[r²SCAN+rVV10 shifted to the HSE06 gap] triclinic C16H8N2 (P-1, no. 2): n(589 nm) at 37° from the a axis = 1.64, RI at 589 nm (34° from the c axis) = 2.66, n (λ = 589 nm, E at 33° to b) = 3.98
[r²SCAN shifted to the HSE06 gap] monoclinic RbLiZnH4 (P21/m, no. 11): RI at 589 nm (37° from the c axis) = 1.77, n(589 nm) at 52° from the a axis = 1.80, RI at 589 nm (along b) = 1.81
[r²SCAN+rVV10 shifted to the HSE06 gap] rhombohedral GdAuS2 (R-3m, no. 166): n(E ⊥ c) at 589 nm = 2.42, refractive index for 589 nm light polarised parallel to the c-axis = 2.76
[r²SCAN+U+rVV10 shifted to the HSE06 gap] triclinic CsPb2VBr8 (P-1, no. 2): n(589 nm, E nearly ⊥ ac) = 2.09, RI at 589 nm (11° from the c axis) = 2.13, refractive index n for 589 nm light polarised nearly normal to the b–c plane = 2.20
[r²SCAN shifted to the HSE06 gap] monoclinic RhAs2O6 (C2/m, no. 12): n(589 nm) at 25° from the a axis = 2.19, RI at 589 nm (along b) = 2.31, RI at 589 nm (30° from the c axis) = 2.33
[r²SCAN shifted to the HSE06 gap] tetragonal BeGaAlSe4 (I-4, no. 82): n(E ⊥ c) at 589 nm = 2.62, refractive index for 589 nm light polarised parallel to the c-axis = 2.61
[r²SCAN shifted to the HSE06 gap] monoclinic PbU2S5 (P21/c, no. 14): n(589 nm) at 29° from the a axis = 2.75, RI at 589 nm (29° from the c axis) = 2.90, RI at 589 nm (along b) = 3.31
[r²SCAN+U+rVV10 shifted to the HSE06 gap] monoclinic RbSrTiBr6 (Cc, no. 9): refractive index for 589 nm light polarised parallel to the c-axis = 1.92, RI at 589 nm (along b) = 1.94, refractive index for 589 nm light polarised parallel to the a-axis = 1.96
[r²SCAN shifted to the HSE06 gap] Li2TiS3 (C2/m): refractive index n for 589 nm light polarised normal to (001) = 3.54, refractive index for 589 nm light polarised parallel to the a-axis = 4.80, RI at 589 nm (along b) = 4.84
[r²SCAN+U shifted to the HSE06 gap] tetragonal Fr3MoF8 (I-42m, no. 121): n(E ⊥ c) at 589 nm = 1.66, refractive index for 589 nm light polarised parallel to the c-axis = 1.68
[r²SCAN shifted to the HSE06 gap] BiSc2TaO8 (Cmmm): refractive index for 589 nm light polarised parallel to the a-axis = 2.44, RI at 589 nm (along b) = 2.11, refractive index for 589 nm light polarised parallel to the c-axis = 2.39
[r²SCAN+U shifted to the HSE06 gap] Ba3NiRu2O9 (P-3m1): n(E ⊥ c) at 589 nm = 2.80, refractive index for 589 nm light polarised parallel to the c-axis = 2.81
[r²SCAN+rVV10 shifted to the HSE06 gap] C12H17NO7 (C2): RI at 589 nm (along b) = 1.53, RI at 589 nm (17° from the c axis) = 1.57, n(589 nm) at 48° from the a axis = 1.59
[r²SCAN shifted to the HSE06 gap] rhombohedral SrCaNF (R3m, no. 160): n(E ⊥ c) at 589 nm = 2.16, refractive index for 589 nm light polarised parallel to the c-axis = 2.15
[r²SCAN+rVV10 shifted to the HSE06 gap] PbBiS2Br (P21/m): refractive index n for 589 nm light polarised nearly normal to the b–c plane = 2.78, RI at 589 nm (3° from the c axis) = 3.12, RI at 589 nm (along b) = 3.44
[r²SCAN+U shifted to the HSE06 gap] Fe5P6TeO24 (P1): RI at 589 nm (32° from the c axis) = 2.03, n(589 nm) at 48° from the a axis = 2.19, n (λ = 589 nm, E at 59° to b) = 2.23